hybrid DFT (HSE06) run on CaMgNiGe2 (calcium magnesium nickel germanide) (I-4m2), Zr atom occupying a Ca lattice site (ZrCa), 1 out of 5 finished: DOS near EF (about ±0.4 eV) = 0.234 states/eV per atom
DFT (r2SCAN) run on TiWRh3Co3 (P-4m2), neutral Co vacancy (next to 4 Co, 4 Rh and 4 W), 32-atom cell finished: DOS near EF (about ±0.4 eV) = 0.800 states/eV per atom
BEEF-vdW run on Zr3Ti4As4 (zirconium titanium arsenide) (Immm), Ge atom occupying an As lattice site (GeAs) (8-fold site), x_Ge = 12.5% finished: DOS near EF (about ±0.4 eV) = 0.741 states/eV per atom
DFT (r2SCAN) run on Ca-Mg-Cu compound CaMg2Cu4 (I4/mmm), neutral Cu monovacancy (VCu), 28 atoms per supercell finished: DOS near EF (about ±0.4 eV) = 0.371 states/eV per atom
v2-sregTM run on CuGaSn3O8 (copper gallium tin oxide) (Cm), neutral O monovacancy (VO) (site 2 of 6), 26 atoms per supercell finished: DOS near EF (about ±0.4 eV) = 0.087 states/eV per atom
DFT (r2SCAN) run on HfFe5B2 (Immm), Ni substituting for Fe (9-fold site), 1 in 15 finished: DOS near EF (about ±0.4 eV) = 0.457 states/eV per atom, spin polarisation near the Fermi level = -17.47 %, net spin magnetisation per cell = 30.43 μB, largest single-site spin moment (m_max) = 2.443 μB
DFT (PBEsol) run on Ir-Co-Ga compound Ir2CoGa4 (R-3m), neutral antisite Ir on the Co sublattice (IrCo), 28 atoms per supercell finished: DOS near EF (about ±0.4 eV) = 0.527 states/eV per atom
DFT (PBEsol) run on Ca-Y-Al compound Ca3YAl8 (P3m1), neutral antisite Al on the Ca sublattice (AlCa) (next to 12 Al, 1 Ca and 3 Y), 36 atoms per supercell finished: DOS near EF (about ±0.4 eV) = 0.534 states/eV per atom